First-principles data

r2SCAN+U predicts that Mo2Si4O7(PO4)4 [P-1] has a hole effective mass along a of 2.3 m_e.

r2SCAN+rVV10 gives MgAu2F8 [C2/m] a m_h* along c of 1.6 m_e and a hole effective mass along b of 22 m_e.

r2SCAN+rVV10 gives K2AcNpTe4 [P2/m] a hole mass along an axis tilted 3° from [101] of 1.2 m_e, a hole effective mass along b of 1.5 m_e and a [10−1] hole mass of 21 m_e.

r2SCAN+rVV10 gives Cs3Pb2Br3Cl4 [Immm] a hole effective mass along b of 0.21 m_e and a hole effective mass along a of 0.26 m_e.

DFT-r2SCAN predicts that Na3Cd2SbS6 [C2/m] has a hole effective mass along b of 1.0 m_e, a m_h* (5° from a) of 1.4 m_e and a valence-band hole effective mass at an angle of 5° to the reciprocal axis c* of 4.5 m_e.

DFT-r2SCAN predicts that BiScUO6 [P-31c] has an ab-plane hole mass of 2.5 m_e and a m_h* along c of 0.64 m_e.

DFT-r2SCAN predicts that fingerite (Cu11V6O26) has a m_h* (7° from c) of 15 m_e, a hole effective mass at 34° from the normal to the bc plane of 23 m_e and a hole mass m_h at 35° off the b-axis of 40 m_e.

r2SCAN+rVV10 gives Cs4AuCl3 [Cmmm] a m_h* along c of 2.0 m_e, a hole effective mass along b of 7.6 m_e and a hole effective mass along a of 17 m_e.

DFT-r2SCAN gives Na2MgS2 [Ibam] a m_h* along c of 1.1 m_e, a hole effective mass along b of 3.9 m_e and a hole effective mass along a of 4.1 m_e.

DFT-r2SCAN gives Sr2YTaO6 [P21/c] a hole effective mass along a of 5.6 m_e, a hole effective mass m_h* normal to the (001) plane of 6.9 m_e and a hole effective mass along b of 8.6 m_e.

DFT-r2SCAN predicts that Rb3LiPu2O6 [C2/m] has a hole effective mass along b of 1.0 m_e, a m_h* (5° from a) of 5.0 m_e and a valence-band hole effective mass at an angle of 5° to the reciprocal axis c* of 28 m_e.

DFT-r2SCAN gives ZnAu2F8 [P4/mcc] an ab-plane hole mass of 2.8 m_e and a m_h* along c of 2.3 m_e.

r2SCAN+rVV10 gives BaMgSiSe4 [P2_1/m] a hole effective mass along b of 0.36 m_e, a hole effective mass at 7° from the normal to the bc plane of 3.7 m_e and a m_h* (7° from c) of 5.7 m_e.

r2SCAN+rVV10 gives Cs2GeTeS2 [C2/m] a hole effective mass along b of 0.57 m_e, a m_h* (6° from c) of 1.4 m_e and a hole effective mass at 6° from the normal to the bc plane of 3.1 m_e.

DFT-r2SCAN gives Na2Ba3(CN2)4 [P2_1/c] a hole effective mass along a of 3.3 m_e.

r2SCAN+U+rVV10 predicts that KMnSn2Cl8 [P-1] has a hole mass along an axis tilted 21° from [11−1] of 0.96 m_e, an effective mass of holes at 22° to the ac-plane normal of 1.5 m_e and a m_h* (12° from a) of 5.1 m_e.

r2SCAN+rVV10 predicts that C26H16F8P2 [P-1] has a m_h* (2° from a) of 1.4 m_e and a hole mass along an axis tilted 15° from [011] of 23 m_e.

DFT-r2SCAN predicts that BaSrZn2O2Te2 [P3m1] has an ab-plane hole mass of 0.52 m_e and a m_h* along c of 5.2 m_e.

r2SCAN+U gives NaV(SO4)2 [R-3] an ab-plane hole mass of 4.2 m_e.

r2SCAN+U gives MnInF5 [Immm] a m_h* along c of 2.1 m_e, a hole effective mass along b of 6.4 m_e and a hole effective mass along a of 16 m_e.

r2SCAN+rVV10 gives CsAuPaS3 [Cmcm] a hole effective mass along a of 29 m_e.

DFT-r2SCAN predicts that NaPrFeH6 [P3m1] has a m_h* along c of 3.3 m_e.

DFT-r2SCAN gives BiNbO4 [Pnna] a hole effective mass along a of 2.5 m_e, a hole effective mass along b of 3.5 m_e and a m_h* along c of 6.2 m_e.

r2SCAN+rVV10 predicts that TlScGeCl6 [P312] has an ab-plane hole mass of 2.9 m_e and a m_h* along c of 2.5 m_e.

DFT-r2SCAN predicts that Ir3Si5 [P2_1/c] has a hole effective mass along a of 1.0 m_e, a hole effective mass m_h* normal to the (001) plane of 1.4 m_e and a hole effective mass along b of 3.4 m_e.

r2SCAN+rVV10 gives C11H21AuCl4N2 [Cmc2_1] a hole effective mass along a of 0.92 m_e and a m_h* along c of 3.1 m_e.

r2SCAN+rVV10 gives Sr4PS2Cl [I4/mmm] an ab-plane hole mass of 0.52 m_e and a m_h* along c of 1.4 m_e.

r2SCAN+rVV10 gives C4H2KN3O [P2_1/c] a hole effective mass along b of 17 m_e and a m_h* (29° from a) of 47 m_e.

DFT-r2SCAN gives LiCa3Si2N5 [C2/c] a hole mass along an axis tilted 19° from [101] of 0.98 m_e, a hole mass along an axis tilted 18° from [10−1] of 1.4 m_e and a hole effective mass along b of 13 m_e.

DFT-r2SCAN gives RaBe2As2 [I4/mmm] an ab-plane hole mass of 0.27 m_e and a m_h* along c of 0.99 m_e.

DFT-r2SCAN gives BaMg5As4 [P-3m1] an ab-plane hole mass of 1.1 m_e and a m_h* along c of 0.17 m_e.

r2SCAN+rVV10 predicts that K2Na4BiSb [P-6m2] has an ab-plane hole mass of 0.92 m_e and a m_h* along c of 1.2 m_e.